Computed values

r2SCAN+SOC predicts that C<sub>4</sub>H<sub>2</sub>Cl<sub>2</sub>N<sub>2</sub>S (P2<sub>1</sub>/c, #14) has a valence spin splitting of 0.00 meV, a valence spin splitting coefficient α of 0.00 eV Å, a conduction spin splitting of 0.00 meV and a conduction spin splitting coefficient α of 0.00 eV Å. r2SCAN+SOC predicts that Li<sub>2</sub>CaPbCl<sub>6</sub> (R3, #146) has a valence spin splitting of 20 meV, a conduction spin splitting of 110 meV and a conduction spin splitting coefficient α of 0.48 eV Å. r2SCAN+SOC predicts that Rb<sub>2</sub>BeH<sub>4</sub> (Pnma, #62) has a valence spin splitting of 0.00 meV, a valence spin splitting coefficient α of 0.00 eV Å, a conduction spin splitting of 0.00 meV and a conduction spin splitting coefficient α of 0.00 eV Å. r2SCAN+SOC predicts that Rb<sub>2</sub>Ra<sub>2</sub>O<sub>3</sub> (C2/m, #12) has a valence spin splitting of 0.00 meV, a valence spin splitting coefficient α of 0.00 eV Å, a conduction spin splitting of 0.00 meV and a conduction spin splitting coefficient α of 0.00 eV Å. r2SCAN+SOC gives Mg(SH)Cl (P6<sub>3</sub>mc, #186) a valence spin splitting of 0.00 meV and a conduction spin splitting of 0.00 meV. r2SCAN+SOC gives Zn<sub>2</sub>P<sub>2</sub>S<sub>6</sub> (C2/m, #12) a valence spin splitting of 0.00 meV, a valence spin splitting coefficient α of 0.00 eV Å, a conduction spin splitting of 0.00 meV and a conduction spin splitting coefficient α of 0.00 eV Å. r2SCAN+SOC gives AgSn<sub>2</sub>BrCl<sub>4</sub> (C2/m, #12) a valence spin splitting of 0.00 meV, a valence spin splitting coefficient α of 0.00 eV Å, a conduction spin splitting of 0.00 meV and a conduction spin splitting coefficient α of 0.00 eV Å. r2SCAN+SOC predicts that BeAlH<sub>5</sub> (P2<sub>1</sub>, #4) has a valence spin splitting of 0.00 meV and a conduction spin splitting of 0.00 meV. r2SCAN+SOC predicts that C<sub>3</sub>H<sub>6</sub>N<sub>14</sub>O<sub>2</sub> (P-1, #2) has a valence spin splitting of 0.00 meV, a valence spin splitting coefficient α of 0.00 eV Å, a conduction spin splitting of 0.00 meV and a conduction spin splitting coefficient α of 0.00 eV Å. r2SCAN+SOC predicts that C6H20N3O8P (P21) has a valence spin splitting of 0.00 meV and a conduction spin splitting of 0.00 meV. r2SCAN+SOC gives NaAgCl4 (P21/c) a valence spin splitting of 0.00 meV, a valence spin splitting coefficient α of 0.00 eV Å, a conduction spin splitting of 0.00 meV and a conduction spin splitting coefficient α of 0.00 eV Å. r2SCAN+SOC gives C<sub>16</sub>H<sub>15</sub>NO<sub>4</sub>S (P-1, #2) a valence spin splitting of 0.00 meV, a valence spin splitting coefficient α of 0.00 eV Å, a conduction spin splitting of 0.00 meV and a conduction spin splitting coefficient α of 0.00 eV Å. r2SCAN+SOC predicts that LaIn(AsO<sub>4</sub>)<sub>2</sub> (I-4, #82) has a valence spin splitting of 0.00 meV and a conduction spin splitting of 0.00 meV. r2SCAN+SOC predicts that AgAsSe<sub>2</sub> (R-3, #148) has a valence spin splitting of 0.00 meV, a valence spin splitting coefficient α of 0.00 eV Å, a conduction spin splitting of 0.00 meV and a conduction spin splitting coefficient α of 0.00 eV Å. r2SCAN+SOC gives La<sub>3</sub>BSe<sub>6</sub> (Cmc2<sub>1</sub>, #36) a valence spin splitting of 5 meV, a valence spin splitting coefficient α of 0.11 eV Å and a conduction spin splitting of 0.00 meV. r2SCAN+SOC gives C13H12F3NO2 (P21) a valence spin splitting of 0.00 meV and a conduction spin splitting of 0.00 meV. r2SCAN+SOC gives Ba2CeZnSe5 (Cmc21) a valence spin splitting of 0.00 meV, a valence spin splitting coefficient α of 0.05 eV Å and a conduction spin splitting of 0.00 meV. r2SCAN+SOC predicts that CdSiN<sub>2</sub> (Pna2<sub>1</sub>, #33) has a valence spin splitting of 0.00 meV and a conduction spin splitting of 0.00 meV. r2SCAN+SOC gives ordered CaHf<sub>0.5</sub>Ti<sub>0.5</sub>N<sub>2</sub> (P2/m, #10) a valence spin splitting of 0.00 meV, a valence spin splitting coefficient α of 0.00 eV Å, a conduction spin splitting of 0.00 meV and a conduction spin splitting coefficient α of 0.00 eV Å. r2SCAN+SOC predicts that Cs6CdBr8 (Fm-3m) has a valence spin splitting of 0.00 meV, a valence spin splitting coefficient α of 0.00 eV Å, a conduction spin splitting of 0.00 meV and a conduction spin splitting coefficient α of 0.00 eV Å. r2SCAN+SOC gives CsLiCu2Cl4 (I222) a valence spin splitting of 0.00 meV and a conduction spin splitting of 0.00 meV. r2SCAN+SOC predicts that C<sub>6</sub>H<sub>5</sub>FN<sub>2</sub>O (P2<sub>1</sub>/c, #14) has a valence spin splitting of 0.00 meV, a valence spin splitting coefficient α of 0.00 eV Å, a conduction spin splitting of 0.00 meV and a conduction spin splitting coefficient α of 0.00 eV Å. r2SCAN+SOC predicts that CdI2-type NiO<sub>2</sub> has a valence spin splitting of 0.00 meV, a valence spin splitting coefficient α of 0.00 eV Å, a conduction spin splitting of 0.00 meV and a conduction spin splitting coefficient α of 0.00 eV Å. r2SCAN+SOC gives ordered FrBr<sub>0.8</sub>Cl<sub>0.2</sub> (Immm, #71) a valence spin splitting of 0.00 meV, a valence spin splitting coefficient α of 0.00 eV Å, a conduction spin splitting of 0.00 meV and a conduction spin splitting coefficient α of 0.00 eV Å. r2SCAN+SOC predicts that CaY2S4 (Pnma) has a valence spin splitting of 0.00 meV, a valence spin splitting coefficient α of 0.00 eV Å, a conduction spin splitting of 0.00 meV and a conduction spin splitting coefficient α of 0.00 eV Å. r2SCAN+SOC predicts that CdI<sub>2</sub> (P-3m1, #164) has a valence spin splitting of 0.00 meV, a valence spin splitting coefficient α of 0.00 eV Å, a conduction spin splitting of 0.00 meV and a conduction spin splitting coefficient α of 0.00 eV Å. r2SCAN+SOC gives Na3Ca2TaSe6 (C2/m) a valence spin splitting of 0.00 meV, a valence spin splitting coefficient α of 0.00 eV Å, a conduction spin splitting of 0.00 meV and a conduction spin splitting coefficient α of 0.00 eV Å. r2SCAN+SOC gives C<sub>2</sub>H<sub>5</sub>Cd<sub>2</sub>N<sub>5</sub>O<sub>8</sub>S<sub>2</sub> (P-1, #2) a valence spin splitting of 0.00 meV, a valence spin splitting coefficient α of 0.00 eV Å, a conduction spin splitting of 0.00 meV and a conduction spin splitting coefficient α of 0.00 eV Å. r2SCAN+SOC gives Al<sub>2</sub>Se<sub>3</sub> (P2<sub>1</sub>/c, #14) a valence spin splitting of 0.00 meV, a valence spin splitting coefficient α of 0.00 eV Å, a conduction spin splitting of 0.00 meV and a conduction spin splitting coefficient α of 0.00 eV Å. r2SCAN+SOC predicts that NaBa<sub>4</sub>Bi<sub>3</sub>O<sub>12</sub> (Im-3m, #229) has a valence spin splitting of 0.00 meV, a valence spin splitting coefficient α of 0.00 eV Å, a conduction spin splitting of 0.00 meV and a conduction spin splitting coefficient α of 0.00 eV Å. r2SCAN+SOC gives KNa<sub>2</sub>Ag<sub>3</sub>P<sub>2</sub> (R-3m, #166) a valence spin splitting of 0.00 meV, a valence spin splitting coefficient α of 0.00 eV Å, a conduction spin splitting of 0.00 meV and a conduction spin splitting coefficient α of 0.00 eV Å. r2SCAN+SOC predicts that C<sub>5</sub>H<sub>5</sub>Br<sub>2</sub>N<sub>3</sub> (Pbcn, #60) has a valence spin splitting of 0.00 meV, a valence spin splitting coefficient α of 0.00 eV Å, a conduction spin splitting of 0.00 meV and a conduction spin splitting coefficient α of 0.00 eV Å.